Computed values

RuH3 in R-3c, rhombohedral
functional: PBEsol
remark: doubtful: it includes the strain energy of another functional's geometry
energy of formation: 0.21 eV per atom

ScGa2AlO6 in Cm
functional: r²SCAN
remark: doubtful
hole mass (harmonic mean over directions): 5.028 m_e

SnSiO4 in P2, monoclinic, under uniaxial strain of -1% in the [010] direction
functional: r²SCAN
volume: 13.9 Å³ per atom

Mn3Fe5 in Cmm2, orthorhombic, applied [100]–[001] shear of +2.25%
functional: MACE-MPA-0 (machine-learned potential)
energy relative to the unstrained cell: 2.254 meV/atom
shear stress: 2.871 GPa

2H-CuAlO2 in P63/mmc, at 4 GPa
functional: PBEsol
computed smallest direct gap: 2.496 eV

Pb2TeS in Fmmm, orthorhombic, pressure: 4 GPa
functional: PBEsol
lattice constant a: 7.494 Å
lattice constant b: 10.80 Å
lattice constant c: 10.11 Å
density: 9.322 g/cm³
mean distance to the nearest neighbour: 3.011 Å
mean distance from the Pb site to its first shell of neighbours: 3.338 Å

layered Li2MnO3 in C2/m, monoclinic, under biaxial strain of +3% in the (001) plane
functional: vdW-DF
remark: doubtful
mean electron mass: 4.61 electron masses

Co4GeSi3 in R3, rhombohedral, under biaxial strain of -1.5% in the (0001) plane
functional: GFN1-xTB (tight binding)
energy relative to the unstrained cell: 4.306 meV/atom
mean in-plane stress, positive in tension: -4.139 GPa